Calculated properties

GGA-PBEsol gives iridium at a substitutional site (Ir_Ge) in Ge (electrically neutral, paramagnetic with 1 unpaired e⁻) (remark: from a small supercell, whose images affect the defect strongly) a nearest-neighbor Ir–Ge distance of 2.36 Å and an Ir–Ge distance (2nd to 4th nearest Ge atoms) of 2.37 Å.